{"formula": "Cu₂FeVO₄", "sg": "C2/m", "xc": "r2SCAN+U", "crystallographic density Dx [g/cm^3]": 5.45, "ΔE vs. competing phases [meV/atom]": 29}
{"formula": "CsTiF4", "sg": "P4/nmm", "xc": "r²SCAN", "ΔHf [eV per atom]": -3.53}
{"formula": "B9C2N9", "sg": "P3m1", "xc": "r²SCAN", "crystallographic density Dx [g/cm^3]": 3.50, "ΔE vs. competing phases [meV/atom]": 112, "E_coh per atom [eV per atom]": 6.83}
{"formula": "RbNiWCl₆", "sg": "P312", "xc": "r2SCAN+U+rVV10", "calculated energy gap [eV]": 2.47}
{"formula": "CaMn₂As₂", "sg": "P3̄m1", "xc": "GGA-PBE", "crystallographic density Dx [g/cm^3]": 4.79, "E_coh per atom [eV per atom]": 3.70, "D(EF) [per eV per atom]": 0.23}
{"formula": "Tl₃CdSbO₄", "sg": "P1̄", "xc": "r2SCAN+rVV10", "calculated energy gap [eV]": 1.03}
{"formula": "Ba₂MnTeO₆", "sg": "Fm3̄m", "xc": "HSE", "magnetic moment [μB/atom]": 0.00}
{"formula": "Zr5TiAl2", "sg": "I4/mmm", "xc": "r²SCAN", "magnetic moment [μB/atom]": 0.00}
{"formula": "MgBe2N2", "sg": "I4/mcm", "xc": "r2SCAN+rVV10", "ΔHf [eV per atom]": -0.82}
{"formula": "V3Al", "sg": "Pm-3m", "case": "(111) surface", "xc": "r²SCAN", "surface energy γ [J/m²]": 2.10}
{"formula": "PbPtF₆", "sg": "R3̄m", "xc": "r²SCAN", "ΔHf [eV per atom]": -1.99}
{"formula": "RbK₂ScF₆", "sg": "P2₁/c", "xc": "r²SCAN", "mean atomic volume [Å³/atom]": 18.1}